First-principles data

* La substituting for Hf in a stack of a-HfO₂ and a-SiO₂ between TiN(001) electrodes, with 1.7 extra O per nm², 5.9 Å from the electrode's outer plane at interface 1 (with the amorphous HfO2), in the amorphous HfO2, at a site bonded to 7 O, 8.6×10¹³ per cm²: r2SCAN (remark: one site in one model; includes another atom's leaving its site) equilibrium defect charge state at the electrode's Fermi level -1 e, Bader electrons gained by the electrode from the defect -0.40, Bader partial charge of La 2.17 e, shortest bond length of the La atom, to O 2.230 Å
* amorphous Ga-Zn oxide (Ga:Zn = 1:1), Ga atom (with a share of the trapped electrons; neighbours O at 1.87, 1.89 and 2.10 Å; nearest metal Ga at 2.55 Å; 1.47 Å from the defect) at an O vacancy (charge 0; the missing O was bonded to 2 Ga and 1 Zn; nearest metals Ga at 1.5 Å, Ga at 1.7 Å, Ga at 3.5 Å, Ga at 3.6 Å and Zn at 3.6 Å): LAK on r2SCAN geometries (remark: such values missed their lab check; a learned potential made the glass; includes a lasting rearrangement of the glass; the sign means little, as η is near 1) ⁷¹Ga quadrupolar coupling constant C_Q 33.8 MHz, ηQ 0.92
* theta-Al₂O₃ (space group C2/m, No. 12), vacant aluminum site adjacent to a hydrogen interstitial defect (Vac_Al–Hᵢ), charge -1, spin 1/2, on the Al site with 4 O at a mean 1.77 Å, about Cs symmetry, nucleus: O with 2 Al at 1.89 to 1.90 Å, with the most spin: HSE06 ¹⁷O isotropic hyperfine coupling constant -49.1 MHz, uniaxial hyperfine constant b of the oxygen-17 nucleus (A∥ = a + 2b) -133 MHz, oxygen-17 quadrupole coupling constant (QCC) -15.4 MHz, quadrupolar asymmetry parameter ηQ 0.24, local spin population from Voronoi analysis 0.899 electrons, local s-channel spin population (PAW-sphere projection) 0.013 electrons
* As₂Se₃ in the amorphous state, reaction Se-Se + HF → Se-F + H-Se of one molecule with one Se-Se bond, one 2.35 Å site chosen for a low transition-state energy, attacked Se having 1 Se and 1 As nearest neighbours, leaving Se having 1 Se and 1 As, at an angle of 92° to the bond: rev-vdW-DF2 on r2SCAN+rVV10 geometries (remark: not checked against measurements; a learned potential made the glass) pre-reaction complex (PRC) formation energy from the free gas molecule and the empty glass host -0.40 eV
* baddeleyite-type HfO₂, magnesium substitutional on hafnium adjacent to a tungsten substitutional on hafnium (MgHf–WHf), lowest-energy configuration for each charge state: HSE06 (remark: not checked against measurements) (0/-) defect level above the top of the valence band 3.30 eV, pressure coefficient of ε(0/-1) − EV 11 meV/GPa, pressure coefficient of EC − ε(0/-1) -10 meV/GPa
* abstraction Al(CH₃)₃(g) + CF₃(g) → Al(CH₂)(CH₃)₂(g) + CHF₃(g): PBE0-D3(BJ)//ωB97X-D3(BJ) (remark: the same calculation in ωB97M-V missed its lab check on activation energies) activation enthalpy at 298 K relative to the separated reactants on the doublet surface 20.6 kJ/mol
* single W atom adsorbed on a free-standing 2H-WS₂ monolayer at +4% biaxial strain: r2SCAN+rVV10 (remark: a further charge may be stable) most stable charge state for EF at midgap 0.00 e
* (2×2)-O/Ru(0001) (0.25 ML, hcp hollow), C atom (in CH3; bonded to 3 H, and to Ru of the surface) of the adsorbed product of the step InMe3 → InMe2* + Me*, adsorbate coverage of 0.99 per nm²: r2SCAN ΔSCF on r2SCAN+rVV10 geometries (remark: not checked against measurements; the product may have lower forms) work-function-corrected C 1s BE shift (adsorbate-free surface Φ added) relative to C coordinated to 3 H and one In in trimethylindium (TMI) vapor -0.99 eV, initial-state part of the C 1s shift (relative to C bonded to 3 H and In in gaseous InMe3, after adding the adsorbate-free surface's work function) 1.59 eV, final-state (screening) part of the C 1s shift (relative to C bonded to 3 H and In in gaseous InMe3, after adding the adsorbate-free surface's work function) -2.58 eV
* (0001)-oriented β-Si₃N₄ with a mixed surface termination of F (6.0 per nm²) and NH (6.0 per nm²), ligand transfer F* + AlCl(CH3)2 → Cl* + AlF(CH3)2, which hands Cl to a top Si atom (originally bonded to 3 N and 1 F), A = 1.50 nm² per surface cell: r2SCAN+rVV10 zero-point vibrational energy correction to the barrier from the adsorbed state -0.01 eV, change in zero-point energy from the separated reactants to the transition state 0.03 eV, ZPE correction to E_ads before reaction 0.04 eV, ZPE correction to the reaction energy (separated reactants → separated products) -0.02 eV
* protonolysis channel of the gas-phase NbF₅ + CH₃C(O)OH reaction leading to Nb(CH₃C(O)O)F₄ + HF: PBE0-D3(BJ)//ωB97X-D3(BJ) (remark: the same calculation in ωB97M-V missed its lab check on transition metals' reaction enthalpies) molar reaction enthalpy ΔrH at T = 298 K -1.7 kJ/mol
* wurtzite GaN (space group P6₃mc, No. 186), iron substitutional on gallium adjacent to a nitrogen self-interstitial (Fe_Ga–Nᵢ), charge +1, spin 5/2, about C1 symmetry, nucleus: N with 1 N at 1.25 Å, 2 Ga at 2.01 to 2.09 Å and 1 Fe at 2.03 Å, part of the defect, 2.03 Å from the atom with the most spin: HSE06 (remark: a state with opposed spins is lower; not HSE06's ground state) p-orbital spin population in the atom's PAW sphere 0.061 electrons
* P-site-doped AlP (F-43m) with 3.8×10²⁰ C atoms per cm³ (1.56% of that sublattice), periodic dopants in charge state q = 0, undoped lattice parameters from r2SCAN, w/o SOC: TASK on r2SCAN geometries (remark: not checked against measurements) Fermi level penetration into the valence band (rigid bands of the pure host, same hole density) 0.082 eV, rigid-band density of states at the Fermi level of the undoped host at the same hole concentration 6.8e+21 per eV per cm³
* amorphous In-Ga-Zn oxide (In:Ga:Zn = 1:1:2), O atom (bonded to 1 In, 1 Ga and 1 Zn; 3.48 Å from the defect) at interstitial H (charge +1; as a hydroxyl; nearest metals In at 2.7 Å, In at 2.8 Å, Zn at 2.9 Å, Zn at 2.9 Å and Ga at 3.1 Å): LAK on r2SCAN geometries (remark: such values missed their lab check; a learned potential made the glass) ¹⁷O quadrupolar coupling constant C_Q 5.02 MHz
* gaseous Se(OEt)2, name: diethoxoselenium: G0W0@ωB97X-D3(BJ)//ωB97X-D3(BJ) binding energy of occupied level 1 counted down from the HOMO, degenerate levels counted once 8.6 eV, binding energy of occupied level 2 counted down from the HOMO, degenerate levels counted once 10.7 eV, binding energy of occupied level 3 counted down from the HOMO, degenerate levels counted once 12.1 eV, binding energy of occupied level 4 counted down from the HOMO, degenerate levels counted once 13.3 eV, binding energy of occupied level 5 counted down from the HOMO, degenerate levels counted once 13.8 eV, binding energy of occupied level 6 counted down from the HOMO, degenerate levels counted once 14.3 eV
* WOF4 adsorbed on Si-terminated tetragonal WSi2(112) precovered with 7.2 H per nm², 1.24 nm² cell: optB88-vdW//rev-vdW-DF2 (remark: the same calculation in rev-vdW-DF2 missed its lab check on clean surfaces; it binds differently on the clean surface) ΔΔE_ads vs. clean surface (positive = weaker binding) 0.08 eV
* bare (110) surface of In₀.₅Ga₀.₅As, etch step *AsH + HCl(g) → Cl (on 1 In) + *AsH-H (HCl splitting its H-Cl bond; once the site has reacted with 1 HCl), 1.46 nm² slab model: r2SCAN+rVV10 (remark: the alloy is an ordered stand-in) As-H distance at the transition state (a bond that the reaction forms) 1.62 Å, scissile Cl–H bond length in the transition structure 1.75 Å